| formula | case | functional | remark | result |
|---|---|---|---|---|
| free-standing (100) slab of monoclinic (P21/c) HfO<sub>2</sub> with 6 cation layers | 1 O replaced by NH on each surface per 27 Å² cell | r²SCAN+rVV10 | the same calculation in HSE06 missed its lab check; sensitive to the arrangement of H; the k-mesh can miss a band edge | ionisation potential from the bulk valence band maximum averaged over the two faces 6.36 eV |
| a free-standing (112) film of 8 cation layers cut from tetragonal (P42/nmc) ZrO2 | indexed on a 3.6 × 3.6 × 5.2 Å cell, with 3 NH3 taken up on each face per 37 Å² cell | r²SCAN+rVV10 | not checked against measurements; it may have no barrier to the lower form; some molecules are loosely bound and turn easily; sensitive to the arrangement of H; only metastable; the k-mesh can miss a band edge | ionisation energy I (mean of top and bottom faces) 4.94 eV; mean electron affinity of the two faces 0.86 eV; calculated E<sub>g</sub> (counting any surface states) 4.08 eV |
| free-standing (011) slab of monoclinic (P21/c) Hf<sub>0.5</sub>Zr<sub>0.5</sub>O<sub>2</sub> with 8 cation layers | alternate-plane Hf/Zr ordering, 2×1 lateral supercell, bare surfaces | one-shot HSE06 on r²SCAN+rVV10 orbitals and geometries | this method missed its lab check; the k-mesh can miss a band edge | ionisation potential from the bulk valence band maximum averaged over the two faces 7.04 eV |
| freestanding (001)-oriented rutile TiO<sub>2</sub> (P42/mnm) film 10 cation layers thick | under -2% biaxial strain, clean surfaces | r²SCAN+rVV10 | not checked against measurements; the k-mesh can miss a band edge | ionization potential (IP) at the face with the higher vacuum level 6.39 eV; ionization potential (IP) at the face with the lower vacuum level 6.38 eV; higher-vacuum-level-side electron affinity 3.75 eV; χ (surface with lower E<sub>vac</sub>) 3.74 eV; calculated E<sub>g</sub> (counting any surface states) 2.64 eV |